* clean Si(100)-p(2×2) with buckled dimers, C atom (in C5H7O; bonded to 3 H and C; one of 2 alike) of reacted acetylacetone (enol) (split into C5H7O (on Si) and OH (on Si)), surface concentration Γ = 0.85 nm⁻²: r2SCAN ΔSCF on r2SCAN+rVV10 geometries (remark: not checked against measurements; other products may be lower) initial-state part of the C 1s shift (relative to C bonded to 3 H and C in gaseous Hacac, 1.49 Å from its heavy neighbour) 1.05 eV
* alpha-Al2O3 (R-3c), C on Al's site next to a vacancy of O, charge +1, atom: C with 2 O at 1.34 to 1.35 Å, part of the defect: r2SCAN ΔSCF (remark: such values missed their lab check) initial-state part of the C 1s shift (relative to C on Al's site at charge +1) -2.85 eV